Computed values

Compound & Symmetry & experimental value & Method & Result \\
\hline
CuAlSnS4 & Imma & - & HSE06 hybrid DFT & calculated VBM–CBM gap 1.46 eV \\
kyawthuite (BiSbO$_{4}$) & C2/c & - & r2SCAN+rVV10 & total magnetic moment per atom 0.00 Bohr magnetons per atom \\
ScMgAl & Cmmm & - & r2SCAN meta-GGA & crystallographic density D$_{x}$ 2.63 g/cm^3; E$_{compound}$ − E$_{competing}$ phases 62 meV atom⁻¹; cohesive energy E$_{c}$ 3.37 eV atom⁻¹; D(E$_{F}$) 0.46 per eV per atom \\
KLiF$_{2}$ & I4$_{1}$/amd & - & HSE06 hybrid DFT & calculated minimum direct band gap 8.38 eV; crystallographic density D$_{x}$ 2.38 g/cm^3 \\
Nb$_{2}$Br$_{7}$F$_{3}$ & P$\bar{1}$ & - & r2SCAN+rVV10 & volume 29.4 Å3/atom \\
TiCl2 & R-3m & TiCl2 (P-3m1): formation enthalpy -513.8 kJ/mol (298 K) & HSE06+D3 & ΔE$_{f}$ -1.84 eV atom⁻¹ \\
SrB$_{2}$O$_{3}$F$_{2}$ & P31m & - & an optimally tuned hybrid (PBE-based) & tuned fraction of short-range exact exchange 36.5 %; spread of the Wannier function used for tuning 0.85 Å² \\
CoPdP$_{6}$ & C2/m & - & r2SCAN meta-GGA & modulus of rigidity (G) 91 GPa; tensile modulus 224 GPa \\
MnRuAs & P4/nmm & - & r2SCAN meta-GGA & crystallographic density D$_{x}$ 8.05 g/cm^3; cohesive energy E$_{c}$ 4.48 eV atom⁻¹; D(E$_{F}$) 0.443 per eV per atom \\
Cs$_{2}$KBiCl$_{6}$ & Fm$\bar{3}$m & - & r2SCAN+rVV10 & total magnetic moment per atom 0.00 Bohr magnetons per atom \\
double perovskite Ca$_{2}$CrSbO$_{6}$ & - & - & r2SCAN meta-GGA & volume 11.5 Å3/atom \\
RbCuF$_{4}$ & Cmcm & - & r2SCAN meta-GGA & calculated VBM–CBM gap 1.10 eV \\